First-principles data

A (100) slab of Pb4S2SeTe (C2/m) (21.1 Å thin film) was studied in PBE, where its ionization potential equals 5.09 eV.

A (11-20) slab of SnGeSSe (R3m) (6.0 Å thin film) was studied in PBEsol, where its ionization potential equals 4.47 eV.

Within HSE06, a sheet of PtS2 (P-3m1) (3 layers) is found to have an ionization potential of 5.85 eV.

Within LDA, the (010) surface of alpha-V2O5 (Pmmn) (17.3 Å film) is found to have an ionization potential of 6.87 eV.

A (110) slab of cubic gallium mononitride (4.8 Å thin film) was studied in LDA, where its ionization potential equals 5.89 eV. In experiments on GaN (P63mc), the ionisation energy is 7.5 eV (p-type; sum of electron affinity and band gap).

Within HSE06@PBE, a (100) slab of hafnium(IV) silicate (I-4m2) (7.5 Å thin film) is found to have an ionization potential of 7.27 eV.

A (010) slab of In2AlPAs2 (Cm) (6.2 Å thin film) was studied in HSE06@PBE, where its ionization potential equals 5.57 eV.

The (11-20) surface of InBP2 (R3m) (7.2 Å film) was studied in PBE+D3(BJ), where its ionization potential equals 4.98 eV.

Within r2SCAN+rVV10, a freestanding sheet of In5GaTe2Se4 (Cm) (2-layer-thick film) (remark: doubtful) is found to have an ionization potential of 5.78 eV.

A (10-10) slab of wurtzite gallium monoarsenide (13.9 Å thin film) was studied in HSE06@PBE, where its ionization potential equals 5.22 eV. In the lab, GaAs (F-43m) shows an ionisation energy of 5.56 eV.

Within PBE, a (11-20) slab of GaAl2P3 (P3m1) (5.8 Å thin film) is found to have an ionization potential of 5.58 eV.

A freestanding sheet of In2Sb6Se6TeS5 was studied in HSEsol (remark: doubtful), where its ionization potential equals 5.72 eV.